Q: What does GLLB-SC give for MgZnSSe in Pmm2?
A: The electron effective mass m* is 0.22 mₑ.

Task: estimate the r2SCAN result for B3AlP4 in Cm.
Answer: electron effective mass m* 0.35 mₑ